crystal & space group & case & theory & remark & result \\
\hline
(101) surface of α-cristobalite SiO$_{2}$ with a single-silanol density of 4.9 nm⁻² & - & etch step (*O)ZrF3 + H2O(g) → *OH + ZrF3(OH)(g) (H2O breaking the last Zr-O back bond; once the site has reacted with 2 HF; Zr in place of the reacting Si atom; the site also has a dative bond to *OH), 1.63 nm² cell & r²SCAN+rVV10 & - & final-state length of the newly formed O–H bond 0.96 Å \\
cubic SrTiO3 & Pm-3m & Er on Sr's site, in the growth that favours it most, with chemical potentials relative to the elements of -2.54 eV for Er and -2.13 eV for Sr & r²SCAN with HSE06 band edges + a hydrogenic model with r²SCAN's band mass & the guest's 4f shell is frozen; not checked against measurements & E$_{f}$(q = 0, E$_{F}$ = E$_{VBM}$) 0.38 eV \\
monoclinic HfO$_{2}$ with a fluorinated (001) face carrying bridging fluorine at an areal density of 7.6 nm⁻² & - & C atom (bonded to 3 H and C; C-C 1.53 Å) of intact adsorbed ZnEt2, coverage 0.95 per nm² & r²SCAN+rVV10 & one of several forms of this termination; the surface is metastable, as it has a lower form & smallest bond length d(C–H) 1.09 Å; longest C–H bond 1.10 Å; vertical distance above the highest heavy atom of the adsorbate-free surface 1.8 Å \\
a perfect crystal of fcc Ir & - & pulled normal to (112) at 0 K with the lateral lattice held and no shear, in its smallest cell, which allows no slip, tension positive & RPBE & - & normal stress at 18% strain 44.4 GPa; normal stress at 18.75% strain 44.3 GPa; normal stress at 19.5% strain 44.1 GPa; normal stress at 21% strain 43.6 GPa; normal stress at 24% strain 42.1 GPa; normal stress at 27% strain 40.3 GPa \\
amorphous gallium-zinc oxide (1:2 Ga:Zn) & - & Zn atom (with a share of the trapped electrons; neighbours O at 1.86 and 1.99 Å; nearest metal Ga at 2.37 Å; 1.39 Å from the defect) at an O vacancy (charge 0; the missing O was bonded to 1 Ga and 3 Zn; nearest metals Zn at 1.4 Å, Ga at 1.7 Å, Zn at 2.5 Å, Zn at 2.7 Å and Zn at 2.8 Å) & LAK on r²SCAN geometries & such values missed their lab check; a learned potential made the glass & nuclear quadrupole coupling constant C_Q of ⁶⁷Zn 49.3 MHz; EFG asymmetry parameter η 0.65 \\
elementary step Al(CH$_{3}$)F* + * → AlF* + CH$_{3}$* on Rh(100) & - & - & r²SCAN+rVV10//rev-vdW-DF2 & this method puts whole depositions too far uphill & surface reaction energy ΔE, each adsorbate in its own cell -0.59 eV \\
Ge(111), with one H on each top Ge atom & - & etch step (*Ge)SiH2Cl + HF(g) → *GeH + SiH2ClF(g) (HF breaking the last Si-Ge back bond), 1.25 nm² cell & transition-state theory on rev-vdW-DF2//r²SCAN+rVV10 & r2SCAN+rVV10 missed its lab check on barriers & log base 10 of the number of barrier crossings per second per open site from the gas at 25 °C and 1 Torr -16.7; log base 10 of the number of barrier crossings per second per open site from the gas at 250 °C and 1 Torr -8.4; log base 10 of the number of barrier crossings per second per open site from the gas at 600 °C and 1 Torr -3.9; log10 of the rate constant in s⁻¹ for reaction from the adsorbed state at 25 °C -10.9; log10 of the rate constant in s⁻¹ for reaction from the adsorbed state at 250 °C -1.3 \\
Ta$_{2}$C & P-3m1 & interstitial oxygen, another low site, O next to 6 Ta and 2 C, 2.17 Å from the nearest ideal Ta site & DFT-r2SCAN & not checked against measurements & energy above the r2SCAN ground-state configuration (O coordinated by 4 Ta, ZPE not included) 0.09 eV \\
amorphous indium-gallium oxide (1:5 In:Ga) & - & 24 non-hydroxyl O atoms (those within 4 Å of the defect) at an O vacancy with two H 4.0 and 5.8 Å away (charge +2; as one H on metal and a hydroxyl; the missing O was bonded to 3 Ga; the metals nearest to the vacant site are Ga at 2.1 Å, Ga at 2.2 Å, Ga at 2.6 Å, Ga at 2.8 Å and Ga at 3.0 Å) & DFT-r2SCAN & not checked against measurements; a learned potential made the glass; includes a lasting rearrangement of the glass; without the cell's charged background, about 0.2 eV higher per unit of positive charge & average defect-induced change in the initial-state O 1s binding energy of the same atoms 0.13 eV \\
ordered Sc$_{0.125}$Al$_{0.875}$N & Cm & palladium atom occupying an aluminum lattice site, an ordered alloy, on the 2a site with 4 N neighbours at a mean 1.91 Å & DD-RSH-CAM & - & zero-phonon transition energy for electron capture by the q = 0 defect 3.43 eV; relaxation energy for electron capture in charge state 0 0.61 eV; average vibrational quantum for electron capture by a centre of charge 0 78 meV; lower limit on the Huang–Rhys factor for electron capture by a center of charge 0 7.8; classical electron capture barrier ΔE$_{b}$ (initial charge 0) 3.26 eV; peak photon energy emitted if electron capture by the 0 charge state is radiative 2.82 eV \\
Pca2₁ HfO$_{2}$ with an uncompensated oxygen-vacancy concentration of 3.12% of the O sublattice & - & (001) film at +2% biaxial strain, Hf32O62 cell, uniform polarization reversal with oxygen crossing the cation planes, through Pbcm & HSE06 on r²SCAN+rVV10 geometries & not checked against measurements & ferroelectric switching barrier 182.5 meV per formula unit \\
In interstitial in a-Ta$_{40}$W$_{35}$Si$_{25}$ & - & relaxed from the largest voids, mean over sites & DFT-r2SCAN & this method missed its lab check; a learned potential made the glass; some hops end in hardly any well; single hops understate the barrier to diffusion & minimum migration energy for one hop 1.64 eV \\